Formula, Symmetry, Case, Functional, Remark, Result, expt.
hexagonal hafnium diboride, -, -, HSE06, doubtful: it includes the strain energy of another functional's geometry, formation energy -1.09 eV/atom, formation enthalpy -80 kcal/mol (298 K)
AgAl4, "R-3m, rhombohedral", "+2% strain along the [11-20] axis, no transverse cell relaxation", HSE06, -, lowest optical phonon at the zone centre (negative if imaginary) 71.10 cm⁻¹, -